r²SCAN+rVV10 run on Si(100)-(2×1)-H with singly H-terminated dimer atoms, reaction Si-H* + HfCl4 → Si-Cl* + HfHCl3 (ligand's swap with surface hydrogen), lateral cell area of 1.18 nm² finished: Si-Cl distance at the transition state (a bond that the reaction forms) = 2.27 Å, Hf-H distance at the transition state (a bond that the reaction forms) = 1.89 Å, Si-H distance at the transition state (a bond that the reaction breaks) = 1.92 Å, Hf-Cl distance at the transition state (a bond that the reaction breaks) = 2.59 Å, lower bound on the transition state's imaginary frequency = 33 cm-1
r²SCAN+rVV10 run on amorphous SiO2 with 4.1 Si-CH3 per nm², etch step (*O)3Si(CH3) + HCl(g) → (*O)2SiCl(CH3) + *OH (HCl breaking the Si-O back bond), at the Si that starts bonded to O at 1.61, O at 1.64, O at 1.66 and C at 1.84 Å, whose 1.66 Å bond breaks, 1.45 nm² cell (remark: one patch of a glass that a learned potential made; one site of one small amorphous model) finished: Si-Cl distance at the transition state (a bond that the reaction forms) = 2.42 Å, O-H distance at the transition state (a bond that the reaction forms) = 1.01 Å, Cl-H distance at the transition state (a bond that the reaction breaks) = 1.91 Å, Si-O distance at the transition state (a bond that the reaction breaks) = 1.97 Å